Computed values

According to GGA-PBEsol, the (11-20) surface of MnFePtNi (R3m) (5.3 Å film) (remark: not the ground state) has a vacuum work function of 4.48 eV.
At the GGA-PBE level, CoPdOSe(11-20) surface (No. 160) (9.5 Å thin film) shows a vacuum work function of 5.01 eV.
According to DFT-LDA, NiTiSi(100) surface (No. 129) (9.0 Å thin film) has a vacuum work function of 4.17 eV.
According to PBE+D3(BJ), a free-standing 2D crystal of alpha-TiCl3 (No. 148) (2 ML) has a vacuum work function of 5.22 eV.
According to DFT-LDA, the (100) surface of VTaO4 (Cmmm) (9.9 Å film) has a vacuum work function of 4.54 eV.
At the GGA-PBE level, a (010) film of CaMgSi (about 9 Å thick, with Li for the outermost Mg) shows a vacuum work function of 3.47 eV.
According to GGA-PBE, Al2InN2As(11-20) surface (No. 156) (8.7 Å thin film) has a vacuum work function of 4.34 eV.
At the GGA-PBEsol level, a free-standing 2D crystal of 1T-NbS2 (2 ML) shows a vacuum work function of 5.48 eV.
At the RPBE level, D019 Co3Mo(10-10) surface (4.4 Å thin film) shows a vacuum work function of 4.11 eV.
According to rVV10, a (100) surface slab of TiO2 (approximately 14 Å thick, with Se on the outermost O sites) has a vacuum work function of 5.64 eV.
At the GGA-PBE level, O1-TiLiS2(10-10) surface (11.7 Å thin film) shows a vacuum work function of 4.54 eV.
According to revPBE+D3(BJ), CrB-type CaSi(001) surface (No. 63) (5.8 Å thin film) has a vacuum work function of 3.42 eV.
According to GGA-PBEsol, the (10-10) surface of NbMo2 (P-3m1) (13.1 Å film) (remark: doubtful: the cells may differ in a second way, such as a distortion that only some of them made, so their differences needn't come from the stated change) has a vacuum work function of 4.33 eV.
At the GGA-PBEsol level, a (110) surface slab of ZnCu (around 8 Å in thickness) shows a vacuum work function of 4.69 eV.
According to PBE+D3(BJ), a free-standing 2D crystal of SnTaSe4 (No. 10) (2 ML) has a vacuum work function of 5.32 eV.
According to GGA-PBE, hexagonal close-packed Zn(0001) surface (11.6 Å thin film) has a vacuum work function of 4.15 eV. As measured, it has a work function of 4.26 eV ((0001) face, photoelectric).